Calculated properties

crystal & symmetry & system & functional & remark & initial-state Hf 4f core-level binding-energy shift relative to the perfect crystal (single atom 3.4 Å from the defect center, lower value of the 2 inequivalent sites at that distance) [eV] & initial-state Hf 4f core-level shift (CLS, binding-energy scale) from pristine bulk for one atom in the shell 3.4 Å from the defect center, higher in value of the shell's 2 site classes [eV] & initial-state chemical shift of the Hf 4f binding energy with respect to the defect-free host, averaged over 2 atoms located 3.5 Å from the center of the defect [eV] & initial-state chemical shift of the Hf 4f binding energy with respect to the defect-free host, averaged over 2 atoms located 3.7 Å from the center of the defect [eV] \\
\hline
monoclinic HfO2 & P21/c & Si on Hf's site next to interstitial N, charge +3 & r2SCAN & such values missed their lab check, which had only other elements & 0.68 & 0.93 & 0.48 & 0.51 \\